DFT results

* monoclinic β polymorph of Ga2O3 (C2/m) with Ga-site Sc doping (site fraction 8.33%, dopant density 3.2×10²¹/cm³), periodic array of neutral dopants, site beside 6 O, at the undoped r2SCAN lattice, site symmetry m: r²SCAN (remark: not checked against measurements) mean nearest-neighbor distance of Sc 2.087 Å, shortest nearest-neighbor distance of Sc 2.021 Å, longest nearest-neighbor distance of Sc 2.163 Å, displacement of Sc from the lattice site 0.06 Å, mean nearest-neighbor distance of the replaced atom in the undoped host 1.998 Å
* InGaZnO4 in the R3m structure with 25% Sc occupancy of the In positions (dopant density 3.1×10²¹ cm⁻³), crystal with Ga and Zn in separate layers, periodic array of neutral dopants, at the undoped r2SCAN lattice, site symmetry 3m: r²SCAN (remark: not checked against measurements) mean nearest-neighbor distance of Sc 2.152 Å, shortest nearest-neighbor distance of Sc 2.147 Å, longest nearest-neighbor distance of Sc 2.158 Å, displacement of Sc from the lattice site 0.01 Å, mean nearest-neighbor distance of the replaced atom in the undoped host 2.188 Å